Computed values

ZnMnGa4S8 [C2, monoclinic]
functional: r²SCAN
bulk modulus K: 48 GPa

Ca3NbN3 [Cmcm, orthorhombic]
functional: r²SCAN
formation energy: -1.21 eV/atom

CuSiAsS [R3m, rhombohedral]
functional: GW (G0W0@r2SCAN)
spectral weight of the quasiparticle peak at the VBM: 0.72
Z factor at the conduction band edge: 0.77

BaCo2In3 [Cmcm]
functional: r²SCAN
barium 5p occupation number per atom: 5.9
Ba 5p-band center vs. EF (occupied states): -14.02 eV
cobalt 3d occupation number per atom: 7.8
Co 3d-band center vs. EF (occupied states): -2.29 eV
indium 5s occupation number per atom: 1.2
In 5s-band center vs. EF (occupied states): -5.97 eV

ScHfRh [P4/nmm, tetragonal]
functional: r²SCAN
modulus of rigidity: 48.6 GPa
Young's modulus E: 128 GPa
Poisson's ratio ν: 0.32
volumetric mass density: 9.56 g/cc
bulk modulus B: 117 GPa
AU: 0.25

KPb2F5 [Cmcm, orthorhombic]
functional: r²SCAN
fluorine 2p occupation number per atom: 5.7
centre of gravity of the occupied F 2p states with respect to the top of the valence band: -2.93 eV

ordered TaW0.25Mo0.75 [Pmmm, orthorhombic]
functional: r²SCAN
Ta 5d partial density of states at the Fermi level per eV per Ta atom: 0.43
W 5d partial density of states at the Fermi level per eV per W atom: 0.71
Mo 4d partial density of states at the Fermi level per eV per Mo atom: 0.68

SrCaPdCu [Amm2, orthorhombic]
functional: r²SCAN
density of states at the Fermi level: 0.43 per eV per atom

La4RhCu3 [Pmm2, orthorhombic]
functional: r²SCAN
bulk modulus K: 56 GPa

TaIrSi [Pnma]
functional: r²SCAN
optical dielectric constant (real part, 633 nm): 11
imaginary dielectric function ε2(633 nm): 27

tetragonal Ba2CoSi2O7
functional: r2SCAN+U
bulk modulus K: 93 GPa

TbTl [Pm-3m]
functional: r²SCAN
average volume of terbium atoms by Bader partitioning: 20.3 Å³
average volume of thallium atoms by Bader partitioning: 33.7 Å³